Computed values

| Compound | Symmetry | System | Theory | Result |
|---|---|---|---|---|
| zinc-blende BeS | - | (111) biaxial strain, ε∥ = +1.5%, ε⊥ = 0 | PBEsol | hole mass (harmonic mean over directions) 0.476 m_e; energy relative to the unstrained cell 4.686 meV/atom; mean in-plane stress, positive in tension 3.488 GPa |
| CsCu2P | I4_1/amd | pressure: 2 GPa | PBEsol | hole mass (harmonic mean over directions) 0.728 m_e |